formula & symmetry & case & functional & remark & result \\
\hline
gas-phase ion-pair formation e⁻ + SiMe3(OEt) → SiMe2(OEt)⁺ + CH3⁻ + e⁻ & - & - & r²SCAN-D4//ωB97X-D3(BJ) & not checked against measurements & E$_{th}$ (thermochemical, 0 K) 9.77 eV \\
methylated a-SiO$_{2}$ representing SiOCH, with surface densities of 2.8 nm⁻² for Si-CH$_{3}$ and 1.4 nm⁻² for OH & - & SiH2I2 adsorbed, 1.45 nm² cell & transition-state theory on optB88-vdW//r²SCAN+rVV10 & not checked against measurements; one patch of a glass that a learned potential made; the slab may have a lower form & Arrhenius activation energy of molecular desorption at 250 °C 0.67 eV; log10 of the first-order rate constant for molecular desorption in s⁻¹ at 150 °C 9.0; log10 of the first-order rate constant for molecular desorption in s⁻¹ at 250 °C 10.5; log10 of the first-order rate constant for molecular desorption in s⁻¹ at 350 °C 11.6; log10 of the first-order rate constant for molecular desorption in s⁻¹ at 450 °C 12.3 \\
isolated Cr⁰–Pd⁰ atom pair & - & lowest electronic state found, spin-unrestricted & scalar-relativistic r²SCAN & spin-contaminated, so the true ground state's may differ & net number of unpaired spins at a separation of 1.1 Å 2; net number of unpaired spins at a separation of 2 Å 4; net number of unpaired spins at a separation of 2.2 Å 4 \\
cyclo[C(CH3)CH2CH2CH2CH2] adsorbed on Pt(111) & - & - & rev-vdW-DF2 & this method missed its lab check & formation energy relative to CH$_{4}$(g) and H$_{2}$(g) 3.65 eV \\
scission of CH$_{3}$CNCH$_{3}$* into CH$_{3}$NCCH$_{2}$* and H* on the (011) face of IrSi terminated by Si (axes b < a < c) & - & - & r²SCAN+rVV10//rev-vdW-DF2 & not checked against measurements & reaction energy relative to isolated adsorbed species, without coadsorbate interactions 0.14 eV \\
interstitial H in amorphous In-Ga-Zn oxide (In:Ga:Zn = 2:1:2) & - & 161-atom sample no. 3 & r2SCAN & a learned potential made the glass; not checked against measurements; the RPA puts such levels lower in energy & depth of the (+1/-1) level below the conduction band edge with each charge state at its most stable site and only the hydride counted at -1 -1.20 eV \\
amorphous Si3N4 with 4.3 F and 4.3 NH per nm² & - & reaction F* + aniline → NHPh* + HF, 1.16 nm² cell, gas at 10 Pa & transition-state theory on HSE06-D3(BJ)//r²SCAN+rVV10 & r2SCAN+rVV10 missed its lab check on sticking probabilities; its edge-sharing tetrahedra may be unusually reactive; one patch of a glass that a learned potential made; the slab has a lower form; with estimated vibrations & log10[k(250 °C)/s⁻¹] for the adsorbed precursor state reacting -2.8 \\
gas-phase dissociation SiH3(OPh) → SiH3 + OPh & - & - & r²SCAN-D4//ωB97X-D3(BJ) & not checked against measurements & bond dissociation energy D_0 3.62 eV \\
zinc-blende BP & F$\bar{4}$3m & point defect $\mathrm{Si_{i}}$, charge +2, no free-carrier scattering & PBEsol (partly with r²SCAN force constants) + T-matrix and Boltzmann transport & the same calculation in r2SCAN missed its lab check on dopants that give free carriers; from a small supercell, whose images affect the defect strongly; the force constants are rough & phononic thermal conductivity at 300 K with 1 × 10¹⁷ defects per cubic centimeter 493 W/(m K); κ$_{lat}$(300 K) at a defect concentration of 1×10¹⁸ cm⁻³ 474 W/(m K); lattice thermal conductivity (LTC) with 1 × 10^19 defects/cm^3 at T = 300 K 374 W/(m K); lattice thermal conductivity κ$_{L}$ (300 K, 1e20 defects/cm³) 194 W/(m K); 300 K lattice thermal conductivity at a defect density of 1E21 cm-3 77.8 W/(m K) \\
cobalt silicide CoSi$_{2}$ & Fm$\bar{3}$m & freestanding NW (wire axis ∥ [110], D = 0.87 nm), 18 atoms per repeat, as Co6Si12 & RPBE on rescaled r²SCAN geometries & - & DOS at E$_{F}$ 0.405 states/(eV atom) \\
hydroxylated α-Al$_{2}$O$_{3}$(0001) termination with 15.3 μ-OH/nm² & - & N atom (in C4H13N2Si; bonded to 2 C and Si; accepting an H bond from O; one of 2 alike) of the adsorbed product of the step O-H* + SiH(NMe2)3 → O-SiH(NMe2)2* + HNMe2, coverage 0.73 per nm² & HSE06 ΔSCF on r²SCAN+rVV10 geometries & not checked against measurements; the product may have lower forms & N 1s XPS chemical shift vs. gas-phase SiH[N(CH3)2]3 (N bonded to 2 C and Si) -0.68 eV \\
gas-phase reaction Al(CH3)3 + Si(NH2)4 → Al(CH3)2(NH2) + Si(CH3)(NH2)3 & - & second reactant: a molecular model of an amino group; surface modeled: silicon nitride & CCSD(T)//ωB97X-D3(BJ) & not checked against measurements & 298 K reaction enthalpy -31.0 kJ/mol \\